Simulation summary

crystal & space group & system & functional & IP [eV] \\
\hline
YScN2 & I41/amd & (001) surface, 7.0 Å film & rev-vdW-DF2 & 3.56 \\